Formula & Case & Functional & Remark & Result \\
\hline
hydrogen-covered silicon (001) 2×1 surface & reaction Ge2H6(g) + H* → GeH3* + GeH4(g) (exchange with a surface group; the molecule's Ge atom gives one of its own H atoms to the leaving group, and takes the surface's) at a surface Si atom, slab model with a 2.36 nm² lateral cell & rev-vdW-DF2//r²SCAN+rVV10 & not checked against measurements & adsorption energy before reaction (negative if bound) -0.34 eV; E(separated products) − E(separated reactants) -0.17 eV; reaction energy from separated reactants to adsorbed products, before desorption -0.31 eV; desorption energy of the gaseous product 0.15 eV \\
OH-covered amorphous SiO$_{2}$ (4.1 nm⁻²) & etch step (*O)Si(OH)3 + H2O(g) → *OH + Si(OH)4(g) (H2O breaking the last Si-O back bond; once the site has reacted with 1 H2O), Si site, starting Si-O bonds (Å): 1.61, 1.62, 1.63, 1.64, cell 1.45 nm² & HSE06-D3(BJ)//r²SCAN+rVV10 & not checked against measurements; one patch of a glass that a learned potential made; one site of one small amorphous model; the surface is metastable, as it has a lower form & adsorption energy before reaction (negative if bound) -0.74 eV; energy of reaction between the separated reactants and the separated products 0.90 eV; energy of reaction at the most favorable site found, from isolated reactants to desorbed products 0.77 eV; reaction energy from the separated reactants to the adsorbed products, before desorption -0.38 eV; product desorption energy 1.28 eV \\